Formula, Symmetry, Functional, Result, experimental value
Y5TaN6, C2/m, PBEsol, density 7.36 g/cm3; E_compound − E_competing phases 3 meV/atom; DOS(EF) 0.19 per eV per atom, -
orthorhombic LiNiN, Pmc21, r2SCAN, density 3.46 g/cm3; E_compound − E_competing phases 188 meV/atom; cohesive energy per atom 3.79 eV per atom, -
rhombohedral KScO2, R-3m, r2SCAN, density 3.53 g/cm3; cohesive energy per atom 5.66 eV per atom, "density 3.46 g/cm³ (α-NaFeO2 type, powder)"
monoclinic Cs2LuMg2ScSe6, P21/c, r²SCAN+rVV10, density 4.73 g/cm3; E_compound − E_competing phases 19 meV/atom; cohesive energy per atom 4.27 eV per atom, -
tetragonal LiAgCu2I4, I-42m, r2SCAN, density 5.10 g/cm3; E_compound − E_competing phases 24 meV/atom; cohesive energy per atom 2.67 eV per atom, -
hexagonal RbY2Te3, P63/mmc, r²SCAN+rVV10, density 5.21 g/cm3; E_compound − E_competing phases 19 meV/atom; cohesive energy per atom 4.45 eV per atom; DOS(EF) 0.33 per eV per atom, -
monoclinic ScHfNb2C4, P2/m, r2SCAN, density 8.06 g/cm3; E_compound − E_competing phases -10 meV/atom; cohesive energy per atom 7.55 eV per atom; DOS(EF) 0.22 per eV per atom, -
monoclinic In8Ga6AlMoF32, C2/m, r2SCAN, density 4.52 g/cm3; E_compound − E_competing phases 55 meV/atom; cohesive energy per atom 4.12 eV per atom, -
trigonal KBa2BiI2, P-3m1, r²SCAN+rVV10, density 4.75 g/cm3; E_compound − E_competing phases 1 meV/atom; cohesive energy per atom 3.42 eV per atom, -
MgZrAl2, P4/mmm, r2SCAN, density 3.84 g/cm3; E_compound − E_competing phases 53 meV/atom; cohesive energy per atom 4.05 eV per atom; DOS(EF) 0.27 per eV per atom, -
hexagonal Ti2W2AlC3, P-6m2, r2SCAN, density 9.34 g/cm3; cohesive energy per atom 6.97 eV per atom; DOS(EF) 0.416 per eV per atom, -
orthorhombic Li23N8H, Pmn21, HSE06, density 1.68 g/cm3; E_compound − E_competing phases 13 meV/atom, -
YAuO2, P63/mmc, r2SCAN, density 8.00 g/cm3; cohesive energy per atom 5.75 eV per atom, -
orthorhombic NdAsO3, Pnma, r2SCAN, density 5.79 g/cm3; E_compound − E_competing phases 113 meV/atom, -
rock-salt LaO, -, SCAN, density 7.59 g/cm3; DOS(EF) 0.51 per eV per atom, -
trigonal Sc3Mg2B4, P-3m1, r2SCAN, density 2.90 g/cm3; E_compound − E_competing phases 11 meV/atom; cohesive energy per atom 5.08 eV per atom; DOS(EF) 0.53 per eV per atom, -